crystal  space group  system  functional  result
Ca3Sb2  Pnma  interstitial H  the study of a defect (r2SCAN+rVV10, against HSE06's band edges, with one trapped carrier's self-interaction removed)  defect's formation energy in mid-gap, under the growth that favours it 0.50 eV
LiRh  P-6m2, No. 187  -  PBE  energy of formation -0.2 eV per atom